| formula | case | functional | remark | result |
|---|---|---|---|---|
| amorphous InGaZnO4 | In atom (neighbours O at 2.05, 2.11, 2.22, 2.25, 2.27 and 2.61 Å; nearest metal Zn at 3.04 Å; 2.66 Å from the defect) at interstitial H (charge +1; as a hydroxyl; nearest metals Ga at 2.4 Å, In at 2.5 Å, In at 2.7 Å, In at 2.9 Å and In at 3.0 Å) | HSE06 on r2SCAN geometries | such values missed their lab check, which had only other elements; a learned potential made the glass | quadrupole coupling C_Q of ¹¹⁵In -358 MHz; field-gradient asymmetry η 0.13 |
| indium gallium oxide (amorphous, 3 In per 1 Ga) | In atom (bonded to 6 O; 2.52 Å from the defect) at interstitial H (charge +1; as a hydroxyl; nearest metals Ga at 2.4 Å, In at 2.5 Å, Ga at 2.5 Å, In at 2.5 Å and In at 2.6 Å) | r2SCAN | such values missed their lab check, which had only other elements; a learned potential made the glass; the structure isn't a minimum in HSE06 | quadrupole coupling C_Q of ¹¹⁵In -197 MHz; field-gradient asymmetry η 0.88 |
| non-crystalline In–Ga–Zn oxide with [In]:[Ga]:[Zn] = 3:1:2 | In atom (neighbours O at 2.05, 2.15, 2.21 and 2.50 Å; H at 1.78 Å; nearest metal Zn at 3.31 Å; 1.78 Å from the defect) at an O vacancy holding one H (charge +1; as H on metal; the missing O was bonded to 2 In and 1 Ga; nearest metals In at 2.0 Å, In at 2.4 Å, Ga at 2.4 Å, Ga at 3.2 Å and Zn at 3.5 Å) | HSE06 on r2SCAN geometries | such values missed their lab check, which had only other elements; a learned potential made the glass; the sign means little, as η is near 1 | quadrupole coupling C_Q of ¹¹⁵In -258 MHz; field-gradient asymmetry η 0.89 |
| non-crystalline In–Ga–Zn oxide with [In]:[Ga]:[Zn] = 5:1:6 | In atom (bonded to 4 O and 1 H; to 5 O without the defect; 2.28 Å from the defect) at an O vacancy holding one H (charge +1; as H on metal; the missing O was bonded to 2 In and 2 Zn; nearest metals Zn at 2.0 Å, In at 2.2 Å, Zn at 2.2 Å, In at 2.3 Å and Ga at 3.7 Å) | LAK on r2SCAN geometries | such values missed their lab check, which had only other elements; a learned potential made the glass | quadrupole coupling C_Q of ¹¹⁵In 239 MHz |
| non-crystalline In–Ga–Zn oxide with [In]:[Ga]:[Zn] = 5:1:3 | In atom (bonded to 5 O; to 6 O without the defect; 2.31 Å from the defect) at an O vacancy (charge +2; the missing O was bonded to 3 In and 1 Ga; nearest metals In at 2.3 Å, In at 2.3 Å, Ga at 2.5 Å, In at 2.6 Å and In at 3.4 Å) | LAK on r2SCAN geometries | such values missed their lab check, which had only other elements; a learned potential made the glass | quadrupole coupling C_Q of ¹¹⁵In 113 MHz |
| indium zinc oxide (amorphous, 1 In per 3 Zn) | In atom (bonded to 5 O; 3.23 Å from the defect) at an O vacancy (charge +2; the missing O was bonded to 2 In and 2 Zn; nearest metals In at 2.2 Å, Zn at 2.5 Å, Zn at 2.5 Å, In at 2.7 Å and In at 3.2 Å) | LAK on r2SCAN geometries | such values missed their lab check, which had only other elements; a learned potential made the glass | quadrupole coupling C_Q of ¹¹⁵In 105 MHz |
| non-crystalline In–Ga–Zn oxide with [In]:[Ga]:[Zn] = 10:1:1 | In atom (bonded to 6 O; 3.54 Å from the defect) at an O vacancy holding one H (charge +1; as H on metal; the missing O was bonded to 4 In; nearest metals In at 2.1 Å, In at 2.2 Å, In at 2.3 Å, In at 2.6 Å and In at 3.5 Å) | HSE06 on r2SCAN geometries | such values missed their lab check, which had only other elements; a learned potential made the glass | quadrupole coupling C_Q of ¹¹⁵In -151 MHz |
| non-crystalline In–Ga–Zn oxide with [In]:[Ga]:[Zn] = 3:1:1 | In atom (bonded to 6 O; 3.44 Å from the defect) at an O vacancy (charge +2; the missing O was bonded to 2 In and 1 Ga; nearest metals Ga at 1.9 Å, In at 2.2 Å, In at 2.2 Å, In at 3.4 Å and In at 3.8 Å) | HSE06 on r2SCAN geometries | such values missed their lab check, which had only other elements; a learned potential made the glass; includes a lasting rearrangement of the glass | quadrupole coupling C_Q of ¹¹⁵In -207 MHz |
| amorphous In2O3 | In atom (bonded to 6 O at 2.08 to 2.46 Å), quenched sample no. 2, free of defects | r2SCAN with semicore states | such values missed their lab check, which had only other elements; a learned potential made the glass | quadrupole coupling C_Q of ¹¹⁵In 185 MHz |
| indium zinc oxide (amorphous, 1 In per 1 Zn) | In atom (bonded to 5 O; 3.73 Å from the defect) at interstitial H (charge +1; as a hydroxyl; nearest metals In at 2.5 Å, In at 2.6 Å, In at 2.9 Å, In at 3.2 Å and Zn at 3.2 Å) | LAK on r2SCAN geometries | such values missed their lab check, which had only other elements; a learned potential made the glass; includes a lasting rearrangement of the glass | quadrupole coupling C_Q of ¹¹⁵In 172 MHz |
| non-crystalline In–Ga–Zn oxide with [In]:[Ga]:[Zn] = 1:2:1 | In atom (bonded to 6 O; 3.72 Å from the defect) at interstitial H (charge -1; as H on metal; nearest metals Zn at 1.7 Å, Ga at 1.9 Å, Ga at 2.5 Å, Ga at 2.8 Å and Zn at 3.1 Å) | HSE06 on r2SCAN geometries | such values missed their lab check, which had only other elements; a learned potential made the glass; usually not the lowest form at this charge; includes a lasting rearrangement of the glass | quadrupole coupling C_Q of ¹¹⁵In 307 MHz |
| non-crystalline In–Ga–Zn oxide with [In]:[Ga]:[Zn] = 4:2:3 | In atom (bonded to 4 O and 1 H; to 5 O without the defect; 2.02 Å from the defect) at interstitial H (charge -1; as H on metal; nearest metals In at 1.8 Å, In at 2.0 Å, Ga at 2.8 Å, Zn at 3.3 Å and Zn at 3.4 Å) | HSE06 on r2SCAN geometries | such values missed their lab check, which had only other elements; a learned potential made the glass; usually not the lowest form at this charge; includes a lasting rearrangement of the glass | quadrupole coupling C_Q of ¹¹⁵In -127 MHz |
| indium gallium oxide (amorphous, 1 In per 1 Ga) | In atom (bonded to 4 O; 3.20 Å from the defect) at an O vacancy holding one H (charge +1; as H on metal; the missing O was bonded to 3 In and 1 Ga; nearest metals Ga at 1.9 Å, In at 2.2 Å, In at 2.5 Å, In at 2.8 Å and In at 3.2 Å) | HSE06 on r2SCAN geometries | such values missed their lab check, which had only other elements; a learned potential made the glass | quadrupole coupling C_Q of ¹¹⁵In 286 MHz |
| non-crystalline In–Ga–Zn oxide with [In]:[Ga]:[Zn] = 1:1:2 | In atom (neighbours O at 2.04, 2.09, 2.14, 2.22 and 2.27 Å; nearest metal Ga at 2.99 Å; 2.83 Å from the defect) at interstitial H (charge +1; as a hydroxyl; nearest metals In at 2.5 Å, In at 2.6 Å, Zn at 2.7 Å, In at 2.8 Å and Zn at 2.8 Å) | LAK on r2SCAN geometries | such values missed their lab check, which had only other elements; a learned potential made the glass | quadrupole coupling C_Q of ¹¹⁵In 227 MHz; field-gradient asymmetry η 0.39 |
| indium gallium oxide (amorphous, 1 In per 2 Ga) | In atom (bonded to 6 O at 2.09 to 2.62 Å), quenched sample no. 2, free of defects | HSE06 on r2SCAN geometries | such values missed their lab check, which had only other elements; a learned potential made the glass | quadrupole coupling C_Q of ¹¹⁵In 259 MHz |
| non-crystalline In–Ga–Zn oxide with [In]:[Ga]:[Zn] = 2:1:1 | In atom (bonded to 6 O; 3.76 Å from the defect) at interstitial H (charge +1; as a hydroxyl; nearest metals Zn at 2.5 Å, Ga at 2.5 Å, In at 2.6 Å, Ga at 2.7 Å and In at 2.8 Å) | HSE06 on r2SCAN geometries | such values missed their lab check, which had only other elements; a learned potential made the glass | quadrupole coupling C_Q of ¹¹⁵In -116 MHz |
| amorphous In-Ga oxide (In:Ga = 2:1) | In atom (bonded to 4 O at 2.07 to 2.12 Å), defect-free, quenched sample 2 | HSE06 on r2SCAN geometries | such values missed their lab check, which had only other elements; a learned potential made the glass; the sign means little, as η is near 1 | quadrupole coupling C_Q of ¹¹⁵In -181 MHz |